## Ni₂TaLaGe₂ [P3̄m1, No. 164]
DFT-LDA results
volume: 16.9 Å3/atom

## ordered CuAlTeSe₀.₅S₀.₅ [P1, No. 1]
HSE results
calculated Eg: 2.33 eV